Computed values

- ordered Zr0.5Ti0.5N (P-3m1): PBEsol electronic density of states near the Fermi level (within about 0.4 eV) 0.362 states/eV per atom
- InNi5Se (P4/mmm), I replacing Se, 1 of 4 replaced: v2-sregTM electronic density of states near the Fermi level (within about 0.4 eV) 0.667 states/eV per atom
- Pd2SbTe3 (P-3), Sn replacing Sb, 1 of 6 replaced: LAK electronic density of states near the Fermi level (within about 0.4 eV) 0.434 states/eV per atom
- Sn3Ti2SSe9 (Cm): HSE06+D3(BJ) electronic density of states near the Fermi level (within about 0.4 eV) 0.208 states/eV per atom
- AlB2-type HfB2 (P6/mmm), W replacing Hf, 1 of 8 replaced: r2SCAN+SOC electronic density of states near the Fermi level (within about 0.4 eV) 0.151 states/eV per atom
- Pt3Li4Si (R32), Sb replacing Si, 1 of 4 replaced: vdW-DF-C09 electronic density of states near the Fermi level (within about 0.4 eV) 0.265 states/eV per atom
- Sn2PtSc6 (P31m): r2SCAN+SOC electronic density of states near the Fermi level (within about 0.4 eV) 1.137 states/eV per atom
- RuCu3S4 (I-42m), neutral Cu-on-Ru antisite, 32-atom cell: OFR2 electronic density of states near the Fermi level (within about 0.4 eV) 0.592 states/eV per atom
- Al5Co2Ru3 (P2/m): PBEsol electronic density of states near the Fermi level (within about 0.4 eV) 0.693 states/eV per atom
- Ti2HfC (Cmmm), neutral Ti vacancy, 36-atom simulation cell: PBEsol electronic density of states near the Fermi level (within about 0.4 eV) 0.898 states/eV per atom
- TiTa5C5Si (Cm): r2SCAN+SOC electronic density of states near the Fermi level (within about 0.4 eV) 0.315 states/eV per atom
- SnGaAg2Sr (I4mm): vdW-DF-C09 electronic density of states near the Fermi level (within about 0.4 eV) 0.427 states/eV per atom
- CoCu2In3 (C2/m): PBEsol electronic density of states near the Fermi level (within about 0.4 eV) 0.406 states/eV per atom
- PdIr2Si2 (P4/mbm): PBEsol electronic density of states near the Fermi level (within about 0.4 eV) 0.341 states/eV per atom
- Zn7Nb6 (R-3m), Zr replacing Nb (15-fold site), 1 of 24 replaced: HSE06 electronic density of states near the Fermi level (within about 0.4 eV) 0.450 states/eV per atom
- fluorite-type Al2Pt, Pd replacing Pt, 1 of 8 replaced: r2SCAN electronic density of states near the Fermi level (within about 0.4 eV) 0.373 states/eV per atom
- AuBa2 (I4/mmm), neutral Au vacancy, 27-atom simulation cell: r2SCAN electronic density of states near the Fermi level (within about 0.4 eV) 0.942 states/eV per atom
- hexagonal ZrO, Cu replacing Zr (6-fold site), 1 of 18 replaced: r2SCAN electronic density of states near the Fermi level (within about 0.4 eV) 0.232 states/eV per atom
- Mn5Si3-type Y5Si3, Zr replacing Y (8-fold site), 1 of 20 replaced: HSE06 electronic density of states near the Fermi level (within about 0.4 eV) 0.467 states/eV per atom
- Cr2Ti5C2N5 (R3m): r2SCAN electronic density of states near the Fermi level (within about 0.4 eV) 0.319 states/eV per atom, spin polarisation near the Fermi level 1.64 %, maximum local spin moment 2.520 μB
- Zn4AuIn3Ni8 (Immm): r2SCAN electronic density of states near the Fermi level (within about 0.4 eV) 0.447 states/eV per atom
- Nb5B2As (Fmmm): BEEF-vdW electronic density of states near the Fermi level (within about 0.4 eV) 0.315 states/eV per atom
- Sn8Au7AgSb8 (P1): r2SCAN (remark: doubtful) electronic density of states near the Fermi level (within about 0.4 eV) 0.276 states/eV per atom
- Y2PdGa (P21/m), Cu substituting for Pd, 1 in 8: PBEsol electronic density of states near the Fermi level (within about 0.4 eV) 0.683 states/eV per atom